Calculated properties

LAK on r2SCAN geometries run on amorphous InGaZnO₄ quenched at 270 K/ps, O atom (bonded to 2 In and 2 Zn; 2.69 Å from the defect) at an O vacancy holding one H (charge -1; as H on metal; the missing O was bonded to 1 In, 1 Ga and 2 Zn; nearest metals Zn at 1.7 Å, Zn at 1.8 Å, Ga at 1.8 Å, In at 2.6 Å and Zn at 3.3 Å) (remark: such values missed their lab check; a learned potential made the glass; it may ionize in a larger cell; metals trap two of the electrons, and in HSE06 such forms are almost never as stable as charge +1) finished: nuclear quadrupole coupling constant C_Q of ¹⁷O = 2.76 MHz